compound; system; functional; remark; thermochemical threshold energy at 0 K [eV]
gas-phase dissociative electron attachment e⁻ + iPrNH2 → NHiPr⁻ + H; parent molecule: isopropylamine; r²SCAN-D4//ωB97X-D3(BJ); not checked against measurements; 3.41
gas-phase EI fragmentation SnFI3 + e⁻ → [SnI3]⁺ + F + 2e⁻; -; r²SCAN-D4//ωB97X-D3(BJ); not checked against measurements; 12.16